Simulation summary

| Formula | Symmetry | Method | Result |
|---|---|---|---|
| Li2MnCr2Ti2P6O24 | P-1 | r2SCAN+U | 3p orbital population per P atom (occupied states) 1.0; occupied P 3p band center relative to the valence band maximum -5.84 eV; 2p orbital population per O atom (occupied states) 5.0; occupied O 2p band center relative to the valence band maximum -3.59 eV |
| C18H11BrN3O4Re | P-1 | r2SCAN+rVV10 | 2p orbital population per N atom (occupied states) 3.5; occupied N 2p band center relative to the valence band maximum -4.65 eV; 1s orbital population per H atom (occupied states) 0.6; occupied H 1s band center relative to the valence band maximum -6.20 eV; 4p orbital population per Br atom (occupied states) 5.5; occupied Br 4p band center relative to the valence band maximum -1.58 eV |
| Fe8MnY3 | R3m | r²SCAN | 4d orbital population per Y atom (occupied states) 2.5; mean energy of the filled yttrium 4d states measured from the Fermi level -1.89 eV; 3d orbital population per Mn atom (occupied states) 5.5; mean energy of the filled manganese 3d states measured from the Fermi level -2.46 eV; 3d orbital population per Fe atom (occupied states) 6.8; mean energy of the filled iron 3d states measured from the Fermi level -2.10 eV |
| Mg5Si2O8F2 | P21/c | r²SCAN | 3p orbital population per Si atom (occupied states) 0.9; occupied Si 3p band center relative to the valence band maximum -3.70 eV; 2p orbital population per O atom (occupied states) 5.3; occupied O 2p band center relative to the valence band maximum -2.10 eV; 2p orbital population per F atom (occupied states) 5.8; occupied F 2p band center relative to the valence band maximum -3.34 eV |
| CuRhGe | P4/nmm | r²SCAN | 4p orbital population per Ge atom (occupied states) 2.9; mean energy of the filled germanium 4p states measured from the Fermi level -4.76 eV |
| TaAgO2F2 | P21/m | r²SCAN | 4d orbital population per Ag atom (occupied states) 9.9; occupied Ag 4d band center relative to the valence band maximum -1.26 eV; 5d orbital population per Ta atom (occupied states) 2.3; occupied Ta 5d band center relative to the valence band maximum -4.84 eV; 2p orbital population per O atom (occupied states) 4.9; occupied O 2p band center relative to the valence band maximum -3.35 eV |
| Cu7As | Fm-3m | r²SCAN | 3d orbital population per Cu atom (occupied states) 9.8; mean energy of the filled copper 3d states measured from the Fermi level -3.24 eV; 4s orbital population per As atom (occupied states) 1.8; mean energy of the filled arsenic 4s states measured from the Fermi level -11.70 eV; 4p orbital population per As atom (occupied states) 3.9; mean energy of the filled arsenic 4p states measured from the Fermi level -5.18 eV |
| GaRhTa | P63/mmc | r²SCAN | 5d orbital population per Ta atom (occupied states) 3.9; mean energy of the filled tantalum 5d states measured from the Fermi level -2.96 eV; 4d orbital population per Rh atom (occupied states) 8.3; mean energy of the filled rhodium 4d states measured from the Fermi level -3.31 eV; 4s orbital population per Ga atom (occupied states) 1.1; mean energy of the filled gallium 4s states measured from the Fermi level -8.02 eV |
| cementite-type trinickel carbide | - | r²SCAN | 3d orbital population per Ni atom (occupied states) 8.7; mean energy of the filled nickel 3d states measured from the Fermi level -2.19 eV; 2p orbital population per C atom (occupied states) 3.5; mean energy of the filled carbon 2p states measured from the Fermi level -6.02 eV |
| Ga2Pb3Cl8 | C2/m | r2SCAN+rVV10 | 3p orbital population per Cl atom (occupied states) 5.4; occupied Cl 3p band center relative to the valence band maximum -2.83 eV |
| BaAgInSe3 | P21/m | r2SCAN+rVV10 | 4d orbital population per Ag atom (occupied states) 9.8; occupied Ag 4d band center relative to the valence band maximum -3.88 eV; 5p orbital population per Ba atom (occupied states) 6.0; occupied Ba 5p band center relative to the valence band maximum -13.05 eV; 5s orbital population per In atom (occupied states) 1.0; occupied In 5s band center relative to the valence band maximum -6.02 eV |
| Au3Ca2Ba2 | C2/m | r²SCAN | 5p orbital population per Ba atom (occupied states) 6.0; mean energy of the filled barium 5p states measured from the Fermi level -14.32 eV; 5d orbital population per Au atom (occupied states) 9.9; mean energy of the filled gold 5d states measured from the Fermi level -4.75 eV |
| MgFe2RuC | P4/mmm | r²SCAN | 3d orbital population per Fe atom (occupied states) 6.6; mean energy of the filled iron 3d states measured from the Fermi level -2.82 eV; 4d orbital population per Ru atom (occupied states) 7.4; mean energy of the filled ruthenium 4d states measured from the Fermi level -2.54 eV; 2p orbital population per C atom (occupied states) 3.5; mean energy of the filled carbon 2p states measured from the Fermi level -5.35 eV |
| Ru2LaPN | Cmcm | r²SCAN | 3p orbital population per P atom (occupied states) 3.4; mean energy of the filled phosphorus 3p states measured from the Fermi level -5.14 eV; 2p orbital population per N atom (occupied states) 3.8; mean energy of the filled nitrogen 2p states measured from the Fermi level -5.15 eV |
| Cu3LaO4 | Pm-3n | r2SCAN+U | 5d orbital population per La atom (occupied states) 1.3; mean energy of the filled lanthanum 5d states measured from the Fermi level -4.72 eV; 4f orbital population per La atom (occupied states) 0.3; mean energy of the filled lanthanum 4f states measured from the Fermi level -3.28 eV; 3d orbital population per Cu atom (occupied states) 9.4; mean energy of the filled copper 3d states measured from the Fermi level -4.02 eV |
| In5Pd2Mg4 | P2/m | r²SCAN | 4d orbital population per Pd atom (occupied states) 9.6; mean energy of the filled palladium 4d states measured from the Fermi level -3.26 eV; 5s orbital population per In atom (occupied states) 1.3; mean energy of the filled indium 5s states measured from the Fermi level -5.30 eV; 5p orbital population per In atom (occupied states) 2.4; mean energy of the filled indium 5p states measured from the Fermi level -3.04 eV |
| Rh5Y2As2 | P4/mmm | r²SCAN | 4p orbital population per As atom (occupied states) 3.4; mean energy of the filled arsenic 4p states measured from the Fermi level -4.91 eV |
| BiRb4H | Cmcm | r2SCAN+rVV10 | 1s orbital population per H atom (occupied states) 1.6; occupied H 1s band center relative to the valence band maximum -2.56 eV |
| Al2GaRuSc3Ge2 | Amm2 | r²SCAN | 4p orbital population per Ga atom (occupied states) 2.3; mean energy of the filled gallium 4p states measured from the Fermi level -3.58 eV; 3p orbital population per Al atom (occupied states) 2.2; mean energy of the filled aluminum 3p states measured from the Fermi level -3.65 eV; 4s orbital population per Ge atom (occupied states) 1.3; mean energy of the filled germanium 4s states measured from the Fermi level -9.21 eV |
| TiW3 | P4/mmm | r²SCAN | 3d orbital population per Ti atom (occupied states) 2.9; mean energy of the filled titanium 3d states measured from the Fermi level -1.53 eV; 5d orbital population per W atom (occupied states) 5.0; mean energy of the filled tungsten 5d states measured from the Fermi level -2.31 eV |
| In2RhSc | Cmcm | r²SCAN | 5p orbital population per In atom (occupied states) 2.2; mean energy of the filled indium 5p states measured from the Fermi level -3.14 eV |
| In5Ga2 | P4/mbm | r²SCAN | 5s orbital population per In atom (occupied states) 1.2; mean energy of the filled indium 5s states measured from the Fermi level -4.67 eV; 5p orbital population per In atom (occupied states) 1.7; mean energy of the filled indium 5p states measured from the Fermi level -3.56 eV; 4s orbital population per Ga atom (occupied states) 1.4; mean energy of the filled gallium 4s states measured from the Fermi level -4.99 eV |
| TiCuLa2S5 | Cmc21 | r²SCAN | 5d orbital population per La atom (occupied states) 1.8; 4f orbital population per La atom (occupied states) 0.2; occupied La 4f band center relative to the valence band maximum -2.55 eV; 3d orbital population per Cu atom (occupied states) 9.6; occupied Cu 3d band center relative to the valence band maximum -2.51 eV; 3d orbital population per Ti atom (occupied states) 2.7 |
| LaSeO3F | P21/c | r²SCAN | 2p orbital population per O atom (occupied states) 4.8; occupied O 2p band center relative to the valence band maximum -2.48 eV; 2p orbital population per F atom (occupied states) 5.5; occupied F 2p band center relative to the valence band maximum -3.45 eV |
| LaGaGe | P3m1 | r²SCAN | 4p orbital population per Ga atom (occupied states) 2.0; mean energy of the filled gallium 4p states measured from the Fermi level -3.40 eV; 4s orbital population per Ge atom (occupied states) 1.2; mean energy of the filled germanium 4s states measured from the Fermi level -9.16 eV; 4p orbital population per Ge atom (occupied states) 2.8; mean energy of the filled germanium 4p states measured from the Fermi level -3.21 eV |
| C9H14AgN5S3 | P63/m | r2SCAN+rVV10 | 1s orbital population per H atom (occupied states) 0.6; occupied H 1s band center relative to the valence band maximum -6.62 eV; 3p orbital population per S atom (occupied states) 4.4; occupied S 3p band center relative to the valence band maximum -2.94 eV |
| RbSb2F7 | P21/c | r2SCAN+rVV10 | 4p orbital population per Rb atom (occupied states) 6.0; occupied Rb 4p band center relative to the valence band maximum -8.14 eV; 5s orbital population per Sb atom (occupied states) 1.6; occupied Sb 5s band center relative to the valence band maximum -5.17 eV; 5p orbital population per Sb atom (occupied states) 1.2; occupied Sb 5p band center relative to the valence band maximum -3.83 eV |
| VTaLi2S4 | P-6m2 | r²SCAN | 5d orbital population per Ta atom (occupied states) 4.0; 3d orbital population per V atom (occupied states) 3.8; mean energy of the filled vanadium 3d states measured from the Fermi level -2.70 eV; 3p orbital population per S atom (occupied states) 4.7; mean energy of the filled sulfur 3p states measured from the Fermi level -4.44 eV |
| SnNiCoTi | F-43m | r²SCAN | 5s orbital population per Sn atom (occupied states) 1.4; mean energy of the filled tin 5s states measured from the Fermi level -9.24 eV; 5p orbital population per Sn atom (occupied states) 3.3; mean energy of the filled tin 5p states measured from the Fermi level -4.44 eV |
| AlIn3Zn4Ba2 | P-4m2 | r²SCAN | 5p orbital population per Ba atom (occupied states) 6.0; mean energy of the filled barium 5p states measured from the Fermi level -13.51 eV; 3d orbital population per Zn atom (occupied states) 10; mean energy of the filled zinc 3d states measured from the Fermi level -7.32 eV; 5s orbital population per In atom (occupied states) 1.6; mean energy of the filled indium 5s states measured from the Fermi level -5.44 eV |
| Zn3AuIrRhZr3 | P-6 | r²SCAN | 4d orbital population per Zr atom (occupied states) 3.2; mean energy of the filled zirconium 4d states measured from the Fermi level -2.41 eV; 4d orbital population per Rh atom (occupied states) 8.4; mean energy of the filled rhodium 4d states measured from the Fermi level -2.87 eV; 5d orbital population per Ir atom (occupied states) 8.1; mean energy of the filled iridium 5d states measured from the Fermi level -3.16 eV |
| Li3PaSn2Se6 | C2/m | r²SCAN | 6d orbital population per Pa atom (occupied states) 2.8; 5f orbital population per Pa atom (occupied states) 1.6; occupied Pa 5f band center relative to the valence band maximum -1.70 eV; 5s orbital population per Sn atom (occupied states) 1.9; occupied Sn 5s band center relative to the valence band maximum -5.41 eV; 5p orbital population per Sn atom (occupied states) 1.6 |